Calculated properties

With DFT (PBEsol), we obtain for Cd at the Mg position (Cd_Mg) in Mg2AuAg (P4/mmm, no. 123) (1/16 substitution) a DOS near EF (about ±0.4 eV) of 0.281 states/eV per atom. Calculations on Au at the Al position (Au_Al) in L12 TiAl3 (1/24 substitution) with hybrid DFT (HSE06) yield a DOS near EF (about ±0.4 eV) of 0.399 states/eV per atom.